hafnium dioxide (HfO₂) (space group P3̄m1); LDA; ΔHf: -3.70 eV/atom [observed: HfO2 (phase not stated): formation enthalpy = -1113 kJ/mol, or -3.845 eV/atom (298 K)]
In₂TaNbP₄Br₄, two-dimensional structure; r2SCAN (remark: doubtful: it includes the strain energy of another functional's geometry); ΔHf: -0.50 eV/atom
Mg₂CdZn₂S₅ (space group Imm2); PBEsol; ΔHf: -1.02 eV/atom
TiCuInAl (space group P4mm); PBE; ΔHf: -0.17 eV/atom
Heusler LiAg₂Sn; PBEsol; ΔHf: -0.25 eV/atom
ordered Ge₁.₅Si₁.₅N₄ (space group P6̄); MACE-MPA-0+D3(BJ) (machine-learned potential); ΔHf: -0.74 eV/atom
TaMoC2 (space group P4/mmm); MACE-MPA-0 (machine-learned potential); ΔHf: -0.25 eV/atom
Al₃B₅As₈ (space group P3m1); SevenNet-0 (machine-learned potential) (remark: doubtful: it includes the strain energy of another functional's geometry); ΔHf: 0.12 eV/atom
Sb₂Se₂Te (space group R3m); PBE+D3(BJ); ΔHf: -0.23 eV/atom
ordered ZnS₀.₅Se₀.₅ (space group Ima2); PBEsol+D3(BJ); ΔHf: -0.63 eV/atom
HgSiNP (space group P6̄m2); LDA (remark: doubtful: it includes the strain energy of another functional's geometry); ΔHf: 1.01 eV/atom
LaYNb₂O₈ (space group I4̄); SevenNet-l3i5+D3(BJ) (machine-learned potential); ΔHf: -3.12 eV/atom
TiZn (space group R3̄m); PBE; ΔHf: -0.04 eV/atom
WSeTe (space group P6̄m2); LDA (remark: doubtful: it includes the strain energy of another functional's geometry); ΔHf: -0.30 eV/atom
NbZr3O8 (space group Pmm2); r2SCAN+D3(BJ) (remark: doubtful: it includes the strain energy of another functional's geometry); ΔHf: -3.45 eV/atom
NbMoV₂Se₈ (space group Pmmm); PBE; ΔHf: -0.48 eV/atom
NbTi₃Si₄ (space group Pm); LAK (remark: doubtful: it includes the strain energy of another functional's geometry); ΔHf: -0.68 eV/atom
ordered Ga₀.₅Al₀.₅As (space group F4̄3m); PBE (remark: doubtful: it includes the strain energy of another functional's geometry); ΔHf: -0.41 eV/atom
CdMnO₂ (space group C2/m); WC (remark: doubtful: it includes the strain energy of another functional's geometry); ΔHf: -1.13 eV/atom
hafnium(III) nitride (HfN) (space group P6₃/mmc), initialized in the P63/mmc phase; RPBE (remark: doubtful: it includes the strain energy of another functional's geometry); ΔHf: -1.72 eV/atom [observed: HfN (B1, Fm-3m): formation enthalpy = -88.2 kcal/mol (298 K)]
HfGeTi2O8 (space group Pmm2); rVV10; ΔHf: -2.82 eV/atom
Ba₂FeVO₆ (space group Pmm2); r2SCAN (remark: doubtful: it includes the strain energy of another functional's geometry); ΔHf: -2.64 eV/atom
HfTi2SiO8 (space group Pmm2); PW91 (remark: doubtful: it includes the strain energy of another functional's geometry); ΔHf: -2.98 eV/atom
Ba₂TiSbS₆ (space group P3̄m1); WC (remark: doubtful: it includes the strain energy of another functional's geometry); ΔHf: -1.31 eV/atom
hexagonal antiperovskite Ba₃NBi; r2SCAN (remark: doubtful: it includes the strain energy of another functional's geometry); ΔHf: -1.00 eV/atom
Ba4Zr3SnO12 (space group Im-3m); MACE-MPA-0 (machine-learned potential); ΔHf: -3.12 eV/atom
GaNbS₂Se₂ (space group Pm); PBEsol (remark: doubtful: it includes the strain energy of another functional's geometry); ΔHf: -0.61 eV/atom
P₂TaNbO₈ (space group Pm); revTPSS (remark: doubtful: it includes the strain energy of another functional's geometry); ΔHf: -1.87 eV/atom
Ta₂ZnSi (space group Pmmm); PBE; ΔHf: -0.07 eV/atom
MnCoNi₆ (space group P4/mmm); PBE; ΔHf: -0.05 eV/atom
Ba2TiTaO6 (space group P4/mmm); r2SCAN; ΔHf: -3.36 eV/atom
ReSSe (space group P6₃mc); optB88-vdW; ΔHf: -0.27 eV/atom